Relaxed structures from a DFT study of one impact of a neutral 80 eV Ar atom on graphite(0001); incident along the normal, aimed at a point 0.1 Å from the middle of the widest gap between the top atoms, on a line that passes 1.32 Å from C at the top and 1.36 Å from C at the top

They can include metastable forms, forms that only their symmetry keeps from distorting, and reference structures, such as a clean host or a free molecule. Many lattices were held, and may come from another functional. Learned potentials proposed many of the starting structures, and made any amorphous part.

A slab after an impact (1 Ar and 186 C atoms), relaxed in r2SCAN with the first 62 atoms held:
187
Lattice="-8.5915 -10.6292 0 13.501 -2.1258 0 0 0 20.7" pbc="T T F"
C -2.455 -11.338 2
C 0 -11.338 2
C 2.455 -11.338 2
C 4.909 -11.338 2
C -6.137 -10.629 2
C -3.682 -10.629 2
C -1.227 -10.629 2
C 1.227 -10.629 2
C 3.682 -10.629 2
C 6.137 -10.629 2
C -6.137 -9.212 2
C -3.682 -9.212 2
C -1.227 -9.212 2
C 1.227 -9.212 2
C 3.682 -9.212 2
C 6.137 -9.212 2
C -4.909 -8.503 2
C -2.455 -8.503 2
C 0 -8.503 2
C 2.455 -8.503 2
C 4.909 -8.503 2
C 7.364 -8.503 2
C -4.909 -7.086 2
C -2.455 -7.086 2
C 0 -7.086 2
C 2.455 -7.086 2
C 4.909 -7.086 2
C 7.364 -7.086 2
C -3.682 -6.378 2
C -1.227 -6.378 2
C 1.227 -6.378 2
C 3.682 -6.378 2
C 6.137 -6.378 2
C 8.592 -6.378 2
C -3.682 -4.96 2
C -1.227 -4.96 2
C 1.227 -4.96 2
C 3.682 -4.96 2
C 6.137 -4.96 2
C 8.592 -4.96 2
C 11.046 -4.96 2
C -2.455 -4.252 2
C 0 -4.252 2
C 2.455 -4.252 2
C 4.909 -4.252 2
C 7.364 -4.252 2
C 9.819 -4.252 2
C 0 -2.834 2
C 2.455 -2.834 2
C 4.91 -2.834 2
C 7.364 -2.834 2
C 9.819 -2.834 2
C 12.274 -2.834 2
C -1.227 -2.126 2
C 1.227 -2.126 2
C 3.682 -2.126 2
C 6.137 -2.126 2
C 8.592 -2.126 2
C 11.046 -2.126 2
C 1.227 -0.709 2
C 3.682 -0.709 2
C 0 0 2
C 4.836 -12.719 5.792
C 1.154 -12.011 5.792
C 3.609 -12.01 5.792
C -6.21 -10.593 5.792
C -3.755 -10.593 5.79
C -1.3 -10.593 5.791
C 1.154 -10.594 5.792
C 3.609 -10.593 5.792
C 6.064 -10.593 5.792
C -7.438 -9.884 5.792
C -4.983 -9.884 5.79
C -2.528 -9.885 5.789
C -0.073 -9.884 5.792
C 2.381 -9.885 5.792
C 4.836 -9.885 5.792
C -4.983 -8.467 5.79
C -2.528 -8.468 5.789
C -0.073 -8.467 5.792
C 2.382 -8.467 5.792
C 4.836 -8.467 5.792
C 7.291 -8.467 5.792
C -6.21 -7.759 5.792
C -3.755 -7.759 5.789
C -1.301 -7.759 5.791
C 1.154 -7.759 5.793
C 3.609 -7.759 5.792
C 6.064 -7.759 5.792
C 8.519 -7.759 5.792
C -3.755 -6.341 5.791
C -1.3 -6.342 5.792
C 1.154 -6.342 5.792
C 3.608 -6.342 5.792
C 6.064 -6.341 5.792
C 8.518 -6.342 5.792
C -2.528 -5.633 5.792
C -0.073 -5.633 5.792
C 2.381 -5.633 5.792
C 4.836 -5.634 5.792
C 7.291 -5.633 5.792
C 9.746 -5.633 5.792
C -2.528 -4.216 5.792
C -0.073 -4.216 5.792
C 2.382 -4.216 5.792
C 4.836 -4.216 5.792
C 7.291 -4.216 5.792
C 9.746 -4.216 5.792
C -1.301 -3.507 5.792
C 1.154 -3.507 5.792
C 3.609 -3.507 5.792
C 6.064 -3.507 5.792
C 8.519 -3.507 5.792
C 10.973 -3.507 5.792
C -1.301 -2.089 5.792
C 1.154 -2.09 5.792
C 3.609 -2.09 5.792
C 6.063 -2.09 5.792
C 8.518 -2.09 5.792
C 10.973 -2.09 5.792
C -0.073 -1.381 5.792
C 2.382 -1.381 5.792
C 4.836 -1.381 5.792
C 7.291 -1.381 5.792
Ar -3.591 -8.996 9.341
C -1.986 -11.591 15.19
C 0.47 -11.592 15.19
C 2.924 -11.592 15.19
C 5.379 -11.591 15.191
C -5.668 -10.883 15.19
C -3.213 -10.883 15.19
C -0.758 -10.883 15.191
C 1.697 -10.883 15.19
C 4.152 -10.882 15.191
C -5.666 -9.466 15.19
C -3.213 -9.466 15.19
C -0.758 -9.466 15.191
C 1.696 -9.466 15.19
C 4.151 -9.465 15.19
C 6.606 -9.466 15.191
C -6.894 -8.757 15.19
C -4.439 -8.757 15.19
C -1.986 -8.757 15.191
C 0.469 -8.757 15.19
C 2.924 -8.757 15.191
C 5.379 -8.757 15.19
C 7.834 -8.757 15.191
C -4.44 -7.34 15.191
C -1.986 -7.34 15.191
C 0.469 -7.34 15.19
C 2.924 -7.34 15.19
C 5.379 -7.34 15.191
C 7.834 -7.34 15.191
C -3.213 -6.631 15.191
C -0.759 -6.631 15.191
C 1.697 -6.631 15.19
C 4.151 -6.632 15.19
C 6.606 -6.632 15.19
C 9.062 -6.632 15.191
C -3.212 -5.215 15.191
C -0.758 -5.214 15.191
C 1.697 -5.214 15.19
C 4.152 -5.215 15.189
C 6.606 -5.214 15.19
C 9.061 -5.215 15.191
C -1.985 -4.505 15.191
C 0.47 -4.506 15.19
C 2.925 -4.506 15.19
C 5.379 -4.505 15.189
C 7.833 -4.506 15.189
C 10.288 -4.506 15.191
C -1.985 -3.088 15.191
C 0.469 -3.089 15.191
C 2.924 -3.089 15.19
C 5.378 -3.088 15.19
C 7.834 -3.088 15.19
C 10.288 -3.089 15.19
C -0.758 -2.379 15.191
C 1.696 -2.38 15.191
C 4.151 -2.379 15.19
C 6.606 -2.379 15.189
C 9.061 -2.38 15.189
C 11.515 -2.379 15.19
C -0.758 -0.962 15.192
C 1.696 -0.963 15.19
C 4.151 -0.963 15.189
C 0.47 -0.253 15.191
